Simulation summary

I₄Si (I-42m, no. 121) by r2SCAN+D3(BJ) => density 4.087 g/cm³, mean distance to the nearest neighbour 2.440 Å, lattice constant a 6.226 Å, lattice constant c 11.23 Å, mean distance from the Si site to its 4 nearest neighbours 2.440 Å; vs observed: I4Si (cubic, Pa-3): density = 4.198 g/cm³
BaSrSbBr (R3m) by TASK => calculated band gap 2.3 eV